DFT results

| Crystal | Space group | System | Theory | Remark | Change in the relaxed work of separation per O atom (its segregation energy from the crystal to the new surface, negative if it embrittles) [eV] | Relative change in the relaxed work of separation (from the pure crystal's) [%] | Relaxed work of separation (both faces together) [J/m²] |
|---|---|---|---|---|---|---|---|
| Ir | Fm-3m | (111) cleavage through a layer of interstitial O, O coverage 3.91 atoms nm⁻² or 1 per 4 primitive 1×1 cells, no net cell charge, cleavage through a 2.22 Å interlayer gap | RPBE on rescaled r2SCAN geometries | not checked against measurements | -4.14 | -61.2 | 1.612 |